[GGA-PBE] Ta₂WMoS₈ (Pmm2), ε_[100] = +0.8%, uniaxial: N(E) within ~0.4 eV of EF = 0.405 states/eV per atom